DFT results

formula & case & theory & remark & surface density of contacts between the film's O and the electrode's W [per nm²] & minimum O(film)–W(electrode) interatomic distance d$_{min}$ [angstrom] & average length of interfacial contacts between O atoms of the film and W atoms of the electrode [angstrom] & surface density of contacts between the film's Zr and the electrode's W [per nm²] & minimum Zr(film)–W(electrode) interatomic distance d$_{min}$ [angstrom] & average length of interfacial contacts between Zr atoms of the film and W atoms of the electrode [angstrom] \\
\hline
MFM capacitor at V = 0 (film: Pca21 ZrO$_2$ (001), both electrodes: W (110)) & 8 cation planes thick, bcc W strained to fit the film, abrupt single-domain model, polarization counted from cubic fluorite, with 1 O added for each outermost cation at its top interface, polarized toward the top interface, at the interface that the polarization points toward & r2SCAN+rVV10 & not checked against measurements & 28.8 & 2.03 & 2.16 & 30.0 & 2.98 & 3.45 \\